First-principles data

LiScSe2 (Imma) / DFT (r2SCAN) / formation energy from the elements: -1.81 eV atom⁻¹